Crystal & Symmetry & Functional & Result \\
\hline
Sn$_2$AlNaO$_6$ & R3 & LDA & ΔH$_f$ -2.31 eV/atom \\
Cu$_6$Pd$_6$Ca & C2/m & HISS & DOS near E$_F$ (about ±0.4 eV) 0.190 states/eV per atom \\